C₈H₁₀N₂O₆ in P1, no. 1 was studied in DFT (LDA) (remark: doubtful), where its conduction-band effective mass equals 4.95 m_e.

Cd₂Zn₃STe₄ in R3m, no. 160 was studied in DFT-r2SCAN, where its conduction-band effective mass equals 0.13 m_e.